DFT results

[r2SCAN meta-GGA] ordered Sn0.5Ge0.5Te (1 1 0) surface (space group P4/mmm, no. 123), 12.2 Å slab (remark: doubtful: it includes the strain energy of another functional's geometry): surface energy γ = 0.1 J/m^2
[rev-vdW-DF2] PdPtGeSi (1 0 0) surface (space group Pmn21, no. 31), 5.4 Å slab (remark: doubtful: it includes the strain energy of another functional's geometry): surface energy γ = 1.5 J/m^2
[LAK] ordered In0.25Ga0.25Al0.5Sb (0 1 0) surface (space group Cm, no. 8), 11.0 Å slab (remark: doubtful: it includes the strain energy of another functional's geometry): surface energy γ = 0.6 J/m^2
[DFT (PBE)] Nb-W-Mo compound Nb2WMo2 (space group R-3m, no. 166), (0001) face, 13.8 Å slab (remark: doubtful: it includes the strain energy of another functional's geometry): surface energy γ = 3.4 J/m^2
[PBE+D3(BJ)] ordered SrSe0.5S0.5 (1 1 0) surface (space group P4/mmm, no. 123), 6.2 Å slab (remark: doubtful: it includes the strain energy of another functional's geometry): surface energy γ = 0.5 J/m^2
[DFT (PBEsol)] TiGeO4 (1 0 0) surface (space group Pmn21, no. 31), 5.8 Å slab: surface energy γ = 1.3 J/m^2
[DFT (PBE)] Sn2Si3CGe4 (0 1 0) surface (space group Imm2, no. 44), 4.0 Å slab: surface energy γ = 0.7 J/m^2
[PW91] niobium metal (Nb), (3 1 1) face, 5.5 Å slab (remark: doubtful: it includes the strain energy of another functional's geometry): surface energy γ = 2.4 J/m^2; vs measured: Nb (Im-3m): mean surface energy 2.1 J/m² (high temperature, printed temperature unit doubtful)
[SCAN] BeCd2SSe2 (0 1 0) surface (space group Imm2, no. 44), 18.4 Å slab (remark: doubtful: it includes the strain energy of another functional's geometry): surface energy γ = 0.4 J/m^2
[PET-MAD-S 1.6 (machine-learned potential)] Li4BaP2 (lithium barium phosphide) (space group I41/amd, no. 141), (1 1 0) face, 6.6 Å slab: surface energy γ = 0.7 J/m^2
[r2SCAN meta-GGA] ordered PbS0.8Te0.2 (11-20) surface (space group R-3m, no. 166), 8.6 Å slab (remark: doubtful: it includes the strain energy of another functional's geometry): surface energy γ = 0.3 J/m^2
[SevenNet-0 (machine-learned potential)] Pt-Ni-Al compound PtNiAl2 (space group I4/mmm, no. 139), (1 0 0) face, 8.3 Å slab: surface energy γ = 1.0 J/m^2
[PET-MAD-S 1.6 (machine-learned potential)] pyrite-type palladium diarsenide (0 0 1) surface, 9.1 Å slab: surface energy γ = 0.9 J/m^2
[LAK] lutetium niobate (LuNbO4) (space group P21, no. 4), (0 0 1) face, 16.0 Å slab (remark: doubtful: it includes the strain energy of another functional's geometry): surface energy γ = 2.1 J/m^2
[DFT (PBE)] MgNi2P (magnesium nickel phosphide) (space group Pnma, no. 62), (1 0 0) face, 6.4 Å slab (remark: doubtful: it includes the strain energy of another functional's geometry): surface energy γ = 1.3 J/m^2
[r2SCAN meta-GGA] ZrTi2N3 (space group Immm), (010) surface, 4.4 Å film (remark: doubtful: it includes the strain energy of another functional's geometry): surface energy γ = 1.4 J/m^2
[r2SCAN meta-GGA] Os (space group P63/mmc), (10-11) surface, 12.5 Å film: surface energy γ = 3.8 J/m^2
[r2SCAN+rVV10] TaWC (tantalum tungsten carbide) (space group P3m1, no. 156), (11-20) face, 9.2 Å slab: surface energy γ = 4.0 J/m^2
[MACE-MPA-0 (machine-learned potential)] HfTa2C3 (hafnium tantalum carbide) (space group I4/mmm, no. 139), (0 0 1) face, 6.7 Å slab: surface energy γ = 2.1 J/m^2
[LAK] SnHfO4 (tin hafnium oxide) (space group Cmmm, no. 65), (1 0 0) face, 6.8 Å slab (remark: doubtful: it includes the strain energy of another functional's geometry): surface energy γ = 1.1 J/m^2
[r2SCAN meta-GGA] tin antimonide (SnSb) (space group I-4m2, no. 119), (1 0 0) face, 14.9 Å slab (remark: doubtful: it includes the strain energy of another functional's geometry): surface energy γ = 0.3 J/m^2
[DFT (PBEsol)] Ir-Co-Al compound IrCoAl2 (space group Fm-3m, no. 225), (1 1 0) face, 8.3 Å slab: surface energy γ = 2.3 J/m^2
[DFT (PBEsol)] SnGe2O6 (0 0 1) surface (space group C2/c, no. 15), 10.6 Å slab: surface energy γ = 1.3 J/m^2
[DFT (PBE)] C40 tungsten disilicide (0001) surface, 8.9 Å slab: surface energy γ = 1.9 J/m^2
[r2SCAN meta-GGA] Ag-Pd-Sn compound Ag2PdSn (space group P3m1, no. 156), (11-20) face, 6.1 Å slab (remark: doubtful: it includes the strain energy of another functional's geometry): surface energy γ = 0.7 J/m^2
[r2SCAN meta-GGA] ordered Ga0.75Al0.25P0.5As0.5 (11-20) surface (space group R3m, no. 160), 7.9 Å slab (remark: doubtful: it includes the strain energy of another functional's geometry): surface energy γ = 0.8 J/m^2
[DFT (PBE)] CaCd2P2 (calcium cadmium phosphide) (space group P-3m1, no. 164), (11-20) face, 6.4 Å slab (remark: doubtful: it includes the strain energy of another functional's geometry): surface energy γ = 0.7 J/m^2
[DFT (PBEsol)] Cu3Se2 (space group P-421m), (100) surface, 9.4 Å film: surface energy γ = 1.1 J/m^2
[DFT (PBEsol)] HfNbCN (11-20) surface (space group P3m1, no. 156), 7.7 Å slab: surface energy γ = 3.4 J/m^2
[DFT (PBE)] CoNi2Si6 (cobalt nickel silicide) (space group I4/mmm, no. 139), (1 0 0) face, 3.8 Å slab: surface energy γ = 1.4 J/m^2
[SevenNet-l3i5 (machine-learned potential)] In2GaAlAs4 (space group Cm), (010) surface, 4.2 Å film: surface energy γ = 0.4 J/m^2
[SevenNet-0 (machine-learned potential)] chalcopyrite MgSnAs2 (1 1 0) surface (space group I-42d, no. 122), 8.6 Å slab: surface energy γ = 0.5 J/m^2